Simulation summary

When Mg2TaN3 in C2/m is calculated with r²SCAN, the shortest distance from Ta to another atom is 2.091 Å.
We ran optB88-vdW on LuBrI2 in P2_1/m (remark: doubtful: it includes the strain energy of another functional's geometry) and found that its formation energy is -1.81 eV/atom.
We ran mBEEF on CaMgS2 in P4/mmm and found that its hole mass (harmonic mean over directions) is 0.547 m_e and its energy relative to the R-3m structure is 65.22 meV/atom.
When LiHgSBr in P3m1 is calculated with PET-OMat-S (machine-learned potential), the formation energy is -0.87 eV/atom.
When Ga4SiGeTe2 in I-4 is calculated with r²SCAN-L, the hole mass (harmonic mean over directions) is 0.128 m_e and the energy of mixing from Ga2SiTe and Ga2GeTe in the I-42d structure is 0.634 meV/atom.
When BiSbGeO5 in Cm is calculated with PBEsol, the calculated band gap is 2.25 eV.
We ran PBEsol on Nb3Mo5 in P4mm and found that its phonon-limited resistivity at 300 K is 5.4 μΩ cm.
We ran LC-ωPBE on Lu3ScC2F4 in Cm and found that its calculated band gap is 6.52 eV.
When In2Al2SeTe3 in P3m1 is calculated with HSE06, the calculated smallest direct gap is 0.829 eV.
We ran r²SCAN on Nb2W in P-3m1 and found that its lattice constant a is 4.604 Å, its lattice constant c is 2.799 Å, its density is 11.95 g/cm³, its mean distance to the nearest neighbour is 2.799 Å and its mean distance from Nb to its 14 nearest neighbours is 2.999 Å.
When RbScTe2 in P6_3/mmc ((0001) biaxial strain, ε_∥ = +1.6%, ε_⊥ = 0) is calculated with PBEsol, the lowest optical phonon at the zone centre (negative if imaginary) is 30.28 cm⁻¹, the mean electronic relative permittivity is 8.149 and the long-wavelength refractive index (mean over directions) is 2.855.
We ran HSE06+D3 on OF2 in I4_1/amd (remark: doubtful: two programs disagree under rVV10) and found that its calculated band gap is 6.06 eV.